Computed values

| Compound | Symmetry | System | Method | Result |
|---|---|---|---|---|
| monoclinic Ni2AgCu3 | #6 | +2.4% biaxial strain in the (001) plane | PET-OMat-S (machine-learned potential) | energy relative to the unstrained structure 11.41 meV/atom; mean in-plane normal stress in the tension-positive convention 5.782 GPa |
| rhombohedral WSiC2 | #160 | - | r2SCAN meta-GGA | computed E_gap 0.0 eV |